Calculated properties

- MoB-type tungsten monoboride: HSE06, corrected for spin-orbit coupling ΔH<sub>f</sub> -0.37 eV atom⁻¹ [experimental value: formation enthalpy -71.1 kJ/mol (tetragonal, 298 K)]